Computed values

- Ir3 O8 Ru1 (space group #148): r²SCAN volume 9.7 Å³ per atom